Cs2KSb (F-43m) was studied in DFT-HSE06, where its calculated band gap equals 1.58 eV.
Na2UF6 (Fddd) was studied in r2SCAN+U, where its calculated band gap equals 2.21 eV.
TlCl3 (P63/m) was studied in DFT-HSE06, where its calculated band gap equals 2.90 eV.
Within DFT-HSE06, Cs2SrI2Cl2 (I4/mmm) is found to have a calculated band gap of 5.26 eV.
Within DFT-HSE06, Lu2BiO3F3 (Imm2) is found to have a calculated band gap of 5.06 eV.
Gd2RuC2Br (Amm2) was studied in r2SCAN+rVV10, where its calculated band gap equals 0.00 eV.
Within DFT-r2SCAN, Rh5Be3Zn2 (P4/mmm) is found to have a calculated band gap of 0.00 eV.
Within DFT-HSE06, Au2ICl (Cmm2) is found to have a calculated band gap of 2.04 eV.
tetragonal thallium indium ditelluride (I4/mcm) was studied in r2SCAN+rVV10, where its calculated band gap equals 0.72 eV. When TlInTe2 (I4/mcm) is measured, the band gap is 0.86 eV (indirect).
Within HSEsol, CsAg3S2 (P-3m1) is found to have a calculated band gap of 2.89 eV.
Within r2SCAN+U, barium chromate (I4_1/amd) is found to have a calculated band gap of 2.87 eV. Experiment gives BaCrO4 (Pnma) a band gap of 2.6 eV.
Ti3Sb2Te (P6_3/mmc) was studied in DFT-r2SCAN, where its calculated band gap equals 0.00 eV.
TiGe2O6 (C2) was studied in DFT-HSE06, where its calculated band gap equals 6.12 eV.
Yb4Ge2O (I4/mmm) was studied in DFT-r2SCAN, where its calculated band gap equals 0.00 eV.
Within DFT-HSE06, LiYS2 (Pnma) is found to have a calculated band gap of 3.21 eV.
KTl2AlF6 (Fm-3m) was studied in an optimally tuned hybrid with spin-orbit coupling, where its calculated band gap equals 8.14 eV.